First-principles data

BEEF-vdW run on dwornikite (NiSO₄·H₂O) finished: formation energy from the elements = -1.08 eV/atom